Computed values

Y incorporated on the Ga sublattice (YGa) in zinc-blende GaP (F-43m) was studied in r2SCAN (remark: this charge state isn't settled), where its closest yttrium–phosphorus distance, charge state 0 equals 2.60 angstrom and its Y displacement from the ideal lattice site, charge state 0 equals 0.25 angstrom.